Simulation summary

Formula & Symmetry & Method & Remark & Energy of mixing ΔE_mix (reference states: ZrTiO4 and HfTiO4, both in space group P21/m) [meV atom⁻¹] \\
\hline
monoclinic Hf1 O8 Ti2 Zr1 & Pm & DFT (PBEsol) & doubtful: it includes the strain energy of another functional's geometry & 0.271 \\